Within hybrid DFT (HSE06), a Si substitutional on Zr adjacent to a Ge substitutional on Zr in monoclinic ZrO2 (P21/c, No. 14) (charge -1, spin 1/2, about C1 symmetry, nucleus: O with 1 Ge at 1.85 Å and 2 Zr at 2.07 to 2.17 Å, 1.85 Å from the atom with the most spin) (remark: this charge is never the stable one) is found to have a net p spin on the atom (in its PAW sphere) of 0.070 electrons.